Calculated properties

amorphous InGaZnO4, In atom (bonded to 6 O; to 5 O without the defect; 2.73 Å from the defect) at interstitial H (charge +1; as a hydroxyl; nearest metals Ga at 2.6 Å, In at 2.7 Å, In at 2.7 Å, Ga at 3.0 Å and Zn at 3.4 Å); r2SCAN meta-GGA (remark: such values missed their lab check, which had only other elements; a learned potential made the glass; includes a lasting rearrangement of the glass); quadrupole coupling constant C_Q of ¹¹⁵In -281 MHz; asymmetry parameter η of the electric field gradient tensor 0.81
amorphous indium gallium zinc oxide with an atomic ratio of In:Ga:Zn = 2:3:1, In atom (bonded to 6 O; 3.89 Å from the defect) at an O vacancy holding one H (charge +1; as H on metal; the missing O was bonded to 1 In, 2 Ga and 1 Zn; nearest metals Ga at 1.8 Å, Zn at 2.2 Å, In at 2.4 Å, Ga at 3.1 Å and Zn at 3.5 Å); LAK on r2SCAN geometries (remark: such values missed their lab check, which had only other elements; a learned potential made the glass; includes a lasting rearrangement of the glass); quadrupole coupling constant C_Q of ¹¹⁵In 208 MHz